Task: estimate the HSE06 hybrid DFT result for Li4OF2 (R-3m).
Answer: computed bandgap 6.49 eV

Q: What does HSE06 hybrid DFT give for pekovite (SrSi2B2O8)?
A: The computed minimum direct energy gap is 7.46 eV.

Task: estimate the r2SCAN meta-GGA result for a (1 1 -2) slab of Zr4RuSi4 (C2/m, monoclinic).
Answer: work function φ 4.27 eV

Task: estimate the r2SCAN+rVV10 result for Pd2SnRuTe6 (Pm, monoclinic).
Answer: mean atomic volume 24.7 Å3/atom

Task: estimate the r2SCAN meta-GGA result for La3Sc2AlO9 (C2/c, monoclinic).
Answer: heat of formation -3.75 eV atom⁻¹

Task: estimate the r2SCAN+U result for CuFeO2F (P4/nmm).
Answer: volumetric mass density 4.89 g cm⁻³

Task: estimate the r2SCAN+U result for BaFe4O7 (Pmmn).
Answer: computed bandgap 2.43 eV

Task: estimate the r2SCAN meta-GGA result for Ti3MoN5 (C2/m).
Answer: volumetric mass density 5.58 g cm⁻³, E_coh 6.31 eV atom⁻¹ and density of states at the Fermi level 0.23 per eV per atom

Q: What does r2SCAN meta-GGA give for moissanite-6H (silicon carbide)?
A: The computed bandgap is 2.39 eV.
Measurements on it find a band gap of 3.02 eV (6H, low temperature).

Task: estimate the r2SCAN meta-GGA result for a (1 1 0) slab of strontium bromide (SrBr2) (P42/mnm, tetragonal).
Answer: surface energy γ 0.21 J m⁻²

Q: What does r2SCAN+rVV10 give for ScB3S6 (P21/c, monoclinic)?
A: The heat of formation is -0.86 eV atom⁻¹.

Q: What does r2SCAN meta-GGA give for a (0 4 1) slab of Al10Ge2O19 (Cmc21, orthorhombic) (remark: may be polar)?
A: The surface energy γ is 1.59 J m⁻².

Q: What does r2SCAN meta-GGA give for Sc3Rh4Zn5 (P-3m1, trigonal)?
A: The heat of formation is -0.59 eV atom⁻¹.

Q: What does PBEsol+DMFT at 600 K give for BaYCu2O5 (P4/mmm) (double counting: following, bands: pbesol, kelvin: 600)?
A: The share of the density of states projected onto magnetic ions at the poorer gap edge in dynamical mean-field theory (0 if there is no gap or a wide band sets it) is 0.00 %.

Q: What does r2SCAN meta-GGA give for CeScCdH7 (C2/m, monoclinic) (remark: the magnetic order is undecided)?
A: The site magnetic moment (max.) is 0.88 Bohr magnetons and the magnetization is 0.00 T.

Q: What does r2SCAN+U give for MnGeO2(BO3) (P21/c, monoclinic)?
A: The site magnetic moment (max.) is 3.31 Bohr magnetons, the magnetization is 0.00 T and the lowest energy among non-FM spin configurations, referenced to FM is -20 meV per magnetic atom.